Ca₂MgN₂ (calcium magnesium nitride) [Cmc2₁] / r2SCAN / optical dielectric constant: 5.60 / min ω_opt(Γ): 126 cm^-1 / top of the phonon spectrum at Γ with the LO–TO correction applied: 609 cm^-1 / average frequency of the IR-active modes: 236 cm^-1
LuBr₂ (lutetium bromide) [P3̄m1] / r2SCAN+rVV10 / lowest of the three principal plasma energies: 1.04 eV / fraction of incident solar radiation absorbed by a flat surface: 52 % / −ε_1/ε_2 at 633 nm: 0.00 / R at 633 nm: 56 % / visible light transmittance of a 10 nm thick film: 95 %
NaBiTi₂O₆ (sodium bismuth titanium oxide) [I4mm] / r2SCAN / heat of formation: -2.64 eV atom⁻¹
Ba2SrBr6 [I4/mmm] / r2SCAN+rVV10 / net spin moment: 0.00 μB per atom
Pd-Al compound PdAl₅ [I4/mcm] / r2SCAN / average volume per atom: 16.8 A^3/atom
Y₂PtSe₂ (yttrium platinum selenide) [R3̄m] / r2SCAN+rVV10 / lowest optical phonon frequency: 61 cm^-1 / top of the phonon spectrum at Γ with the LO–TO correction applied: 234 cm^-1
K2Ti2Sn2O7 [P-3m1] / r2SCAN / heat of formation: -2.47 eV atom⁻¹
K₂ZnSiSe₄ [I4̄2m] / r2SCAN / net spin moment: 0.00 μB per atom